Computed values

product complex of the gas-phase ligand exchange Ni(acac)2 + AlH(CH3)2 → NiH(acac) + Al(acac)(CH3)2, triplet; acac: acetylacetonate / ωB97X-D3(BJ) / O–Al distance for the extra bond between the two reactants 1.85 Å / O-Al Mayer bond order (extra bond between the reactants) 0.60 / Σq_Hirshfeld (atoms of reactant 1) 0.16 e / sum of atomic spin populations over the first reactant 1.83